Calculated properties

LiMgPd2Sb2 (P-4m2, tetragonal) (wavelength: 633, thickness: 10) was studied in DFT-PBE, where its b* color value (+ yellow, − blue) equals 25, its chroma in the L*a*b* color space equals 46, its solar-weighted absorptance of a planar surface equals 31 %, its visible light transmission (VLT) at 10 nm film thickness equals 79 %, its width of the spectral range with hyperbolic behavior equals 0.00 eV and its variation of reflectance R with polarisation at 633 nm equals 2 points.
Within DFT-r2SCAN, BeZr3N4 (R3m) (wavelength: 633, thickness: 10) is found to have a b* color value (+ yellow, − blue) of 45, a chroma in the L*a*b* color space of 45, a solar-weighted absorptance of a planar surface of 44 %, a visible light transmission (VLT) at 10 nm film thickness of 54 %, a width of the spectral range with hyperbolic behavior of 1.05 eV and a variation of reflectance R with polarisation at 633 nm of 17 points.
Li2Mg2Ga5Al (P4/mmm) (wavelength: 300, thickness: 10) was studied in DFT-PBEsol, where its b* color value (+ yellow, − blue) equals -3, its chroma in the L*a*b* color space equals 4, its solar-weighted absorptance of a planar surface equals 18 %, its visible light transmission (VLT) at 10 nm film thickness equals 17 %, its width of the spectral range with hyperbolic behavior equals 0.00 eV and its variation of reflectance R with polarisation at 300 nm equals 2 points.
CaMgAl (Imma, orthorhombic) (wavelength: 300, thickness: 10) was studied in DFT-PBEsol, where its b* color value (+ yellow, − blue) equals 6, its chroma in the L*a*b* color space equals 6, its solar-weighted absorptance of a planar surface equals 29 %, its visible light transmission (VLT) at 10 nm film thickness equals 34 %, its width of the spectral range with hyperbolic behavior equals 0.00 eV and its variation of reflectance R with polarisation at 300 nm equals 9 points.
Hf4CN3 (R-3m) (wavelength: 800, thickness: 10) was studied in DFT-PBEsol, where its b* color value (+ yellow, − blue) equals 46, its chroma in the L*a*b* color space equals 46, its solar-weighted absorptance of a planar surface equals 23 %, its visible light transmission (VLT) at 10 nm film thickness equals 71 %, its width of the spectral range with hyperbolic behavior equals 0.00 eV and its variation of reflectance R with polarisation at 800 nm equals 2 points.
IrO2 (P42/mnm) (wavelength: 633, thickness: 200) was studied in DFT-PBEsol, where its b* color value (+ yellow, − blue) equals -13, its chroma in the L*a*b* color space equals 17, its solar-weighted absorptance of a planar surface equals 61 %, its visible light transmission (VLT) at 200 nm film thickness equals 5 %, its width of the spectral range with hyperbolic behavior equals 0.00 eV and its variation of reflectance R with polarisation at 633 nm equals 17 points.
Within DFT-PBEsol, NaCa3Cu2O6 (Cm, monoclinic) (wavelength: 800, thickness: 10) is found to have a b* color value (+ yellow, − blue) of 9, a chroma in the L*a*b* color space of 9, a solar-weighted absorptance of a planar surface of 70 %, a visible light transmission (VLT) at 10 nm film thickness of 81 %, a width of the spectral range with hyperbolic behavior of 1.47 eV and a variation of reflectance R with polarisation at 800 nm of 59 points.
Within DFT-PBE, KSrTa2O6 (P4/mmm, tetragonal) (wavelength: 633, thickness: 10) is found to have a b* color value (+ yellow, − blue) of -26, a chroma in the L*a*b* color space of 26, a solar-weighted absorptance of a planar surface of 53 %, a luminous transmittance T_lum at a film thickness of 10 nm of 98 % and a width of the spectral range with hyperbolic behavior of 0.00 eV.
Cs2Ag3Cl (P-3m1, trigonal) (wavelength: 633, thickness: 10) was studied in DFT-r2SCAN, where its b* color value (+ yellow, − blue) equals 21, its chroma in the L*a*b* color space equals 22, its solar-weighted absorptance of a planar surface equals 41 %, its visible light transmission (VLT) at 10 nm film thickness equals 88 %, its width of the spectral range with hyperbolic behavior equals 1.47 eV and its variation of reflectance R with polarisation at 633 nm equals 65 points.
LuCuSi (P63/mmc, hexagonal) (wavelength: 633, thickness: 10) was studied in DFT-PBEsol, where its b* color value (+ yellow, − blue) equals 20, its chroma in the L*a*b* color space equals 21, its solar-weighted absorptance of a planar surface equals 43 %, its visible light transmission (VLT) at 10 nm film thickness equals 41 %, its width of the spectral range with hyperbolic behavior equals 0.16 eV and its variation of reflectance R with polarisation at 633 nm equals 1 points.
LiYPt2 (Fm-3m, cubic) (wavelength: 633, thickness: 10) was studied in DFT-PBEsol, where its b* color value (+ yellow, − blue) equals 15, its chroma in the L*a*b* color space equals 15, its solar-weighted absorptance of a planar surface equals 29 %, its visible light transmission (VLT) at 10 nm film thickness equals 39 %, its width of the spectral range with hyperbolic behavior equals 0.00 eV and its variation of reflectance R with polarisation at 633 nm equals 0 points.
Within DFT-PBEsol, Sr2Mg2In (Immm, orthorhombic) (wavelength: 350, thickness: 10) is found to have a b* color value (+ yellow, − blue) of 2, a chroma in the L*a*b* color space of 2, a solar-weighted absorptance of a planar surface of 34 %, a visible light transmission (VLT) at 10 nm film thickness of 36 %, a width of the spectral range with hyperbolic behavior of 0.00 eV and a variation of reflectance R with polarisation at 350 nm of 8 points.
zirconium trichloride (P63/mcm, hexagonal) (wavelength: 633, thickness: 10) was studied in DFT-r2SCAN, where its b* color value (+ yellow, − blue) equals 42, its chroma in the L*a*b* color space equals 42, its solar-weighted absorptance of a planar surface equals 69 %, its luminous transmittance T_lum at a film thickness of 10 nm equals 98 % and its width of the spectral range with hyperbolic behavior equals 2.02 eV.
TlTe2 (I4/mmm, tetragonal) (wavelength: 633, thickness: 10) was studied in r2SCAN+rVV10, where its b* color value (+ yellow, − blue) equals 17, its chroma in the L*a*b* color space equals 18, its solar-weighted absorptance of a planar surface equals 32 %, its visible light transmission (VLT) at 10 nm film thickness equals 79 %, its width of the spectral range with hyperbolic behavior equals 2.48 eV and its variation of reflectance R with polarisation at 633 nm equals 60 points.
Pd3ZnIn2 (P-3m1) (wavelength: 633, thickness: 10) was studied in DFT-PBEsol, where its b* color value (+ yellow, − blue) equals 8, its chroma in the L*a*b* color space equals 24, its solar-weighted absorptance of a planar surface equals 28 %, its visible light transmission (VLT) at 10 nm film thickness equals 61 %, its width of the spectral range with hyperbolic behavior equals 0.00 eV and its variation of reflectance R with polarisation at 633 nm equals 3 points.
Mg2ZnGa (Fm-3m, cubic) (wavelength: 800, thickness: 10) was studied in DFT-PBEsol, where its b* color value (+ yellow, − blue) equals -10, its chroma in the L*a*b* color space equals 14, its solar-weighted absorptance of a planar surface equals 14 %, its visible light transmission (VLT) at 10 nm film thickness equals 23 %, its width of the spectral range with hyperbolic behavior equals 0.00 eV and its variation of reflectance R with polarisation at 800 nm equals 0 points.
Within DFT-r2SCAN, Mg2PdIn2 (P4/mmm) (wavelength: 633, thickness: 10) is found to have a b* color value (+ yellow, − blue) of 7, a chroma in the L*a*b* color space of 7, a solar-weighted absorptance of a planar surface of 16 %, a visible light transmission (VLT) at 10 nm film thickness of 22 %, a width of the spectral range with hyperbolic behavior of 0.00 eV and a variation of reflectance R with polarisation at 633 nm of 2 points.
Within DFT-r2SCAN, TlIrO3 (P63/mmc, hexagonal) (wavelength: 633, thickness: 10) is found to have a b* color value (+ yellow, − blue) of -8, a chroma in the L*a*b* color space of 8, a solar-weighted absorptance of a planar surface of 69 %, a visible light transmission (VLT) at 10 nm film thickness of 76 %, a width of the spectral range with hyperbolic behavior of 1.03 eV and a variation of reflectance R with polarisation at 633 nm of 16 points.
Rh5Zn2In33Ga4 (P4, tetragonal) (wavelength: 633, thickness: 10) was studied in DFT-r2SCAN, where its b* color value (+ yellow, − blue) equals 1, its chroma in the L*a*b* color space equals 1, its solar-weighted absorptance of a planar surface equals 26 %, its visible light transmission (VLT) at 10 nm film thickness equals 16 %, its width of the spectral range with hyperbolic behavior equals 0.00 eV and its variation of reflectance R with polarisation at 633 nm equals 2 points.
LuPt (Cmcm, orthorhombic) (wavelength: 633, thickness: 10) was studied in DFT-PBEsol, where its b* color value (+ yellow, − blue) equals 6, its chroma in the L*a*b* color space equals 6, its solar-weighted absorptance of a planar surface equals 43 %, its visible light transmission (VLT) at 10 nm film thickness equals 26 %, its width of the spectral range with hyperbolic behavior equals 0.00 eV and its variation of reflectance R with polarisation at 633 nm equals 14 points.
Pd2BeAl (Fm-3m, cubic) (wavelength: 633, thickness: 10) was studied in DFT-PBEsol, where its b* color value (+ yellow, − blue) equals 25, its chroma in the L*a*b* color space equals 26, its solar-weighted absorptance of a planar surface equals 25 %, its visible light transmission (VLT) at 10 nm film thickness equals 58 %, its width of the spectral range with hyperbolic behavior equals 0.00 eV and its variation of reflectance R with polarisation at 633 nm equals 0 points.
Ni3GaAl3Si2 (I-4m2) (wavelength: 633, thickness: 10) was studied in DFT-PBE, where its b* color value (+ yellow, − blue) equals -21, its chroma in the L*a*b* color space equals 21, its solar-weighted absorptance of a planar surface equals 33 %, its luminous transmittance T_lum at a film thickness of 10 nm equals 43 % and its width of the spectral range with hyperbolic behavior equals 0.00 eV.
ScTe (P63/mmc) (wavelength: 800, thickness: 10) was studied in DFT-r2SCAN, where its b* color value (+ yellow, − blue) equals 2, its chroma in the L*a*b* color space equals 20, its solar-weighted absorptance of a planar surface equals 50 %, its luminous transmittance T_lum at a film thickness of 10 nm equals 70 % and its width of the spectral range with hyperbolic behavior equals 0.00 eV.
3R-niobium diselenide (R3m, rhombohedral) (wavelength: 633, thickness: 10) was studied in DFT-r2SCAN, where its b* color value (+ yellow, − blue) equals -11, its chroma in the L*a*b* color space equals 11, its solar-weighted absorptance of a planar surface equals 67 %, its luminous transmittance T_lum at a film thickness of 10 nm equals 51 % and its width of the spectral range with hyperbolic behavior equals 0.02 eV.